Q: What does r2SCAN+rVV10 give for OsPtSb6 (space group C2/m)?
A: The volume is 25 Å³ per atom.

Task: estimate the r2SCANh result for Al15BC8S8 (space group C2).
Answer: formation energy -0.7 eV per atom

Q: What does r2SCAN give for a (1 1 2)-oriented Ca$_2$In$_3$Sn$_3$ surface (space group Pmmm, no. 47)?
A: The surface energy is 0.5 J/m².

Task: estimate the r2SCAN+rVV10 result for CuCd2GaSe4 (space group I-42m).
Answer: shear modulus 20 GPa and Young's modulus 55 GPa

Task: estimate the HSE06 result for InAsTe$_3$ (space group P2$_1$/m, no. 11).
Answer: volume 38 Å³ per atom

Q: What does r2SCAN+rVV10 give for the (01-15) surface of Li3Sc5Te8 (space group R-3m)?
A: The surface energy is 0.7 J/m².

Task: estimate the PBEsol result for a ($\bar{1}$ 2 1)-oriented ScTi$_9$N$_9$ surface (space group P$\bar{1}$, no. 2).
Answer: surface energy 1.6 J/m²

Task: estimate the r2SCAN result for double perovskite LiBa$_2$ReO$_6$ (space group Fm$\bar{3}$m, no. 225).
Answer: net magnetic moment 0.0 μB per atom